Computed values

Calculations on N on O's site next to Na on Mg's site in MgO in Fm-3m (charge +1, spin 1/2, about Cs symmetry) with HSE (remark: this charge is never the stable one) yield a total spin population on the Mg atoms of 0.04 electrons, a total spin population on the N atoms of 0.74 electrons, a total spin population on the Na atoms of 0.00 electrons and a total spin population on the O atoms of 0.22 electrons.